[hybrid DFT (HSE06)] CsHg₂TlAs₂ (space group P3̄m1, no. 164): computed E_gap = 0.0 eV